O at the Σ19 (331)[1-10] symmetric tilt grain boundary in fcc Cu, with 0.9 solute atoms per square nanometre / r2SCAN (remark: this method missed its lab check) / segregation energy from its most stable site in bulk Cu (negative if bound) (most stable site) -1.04 eV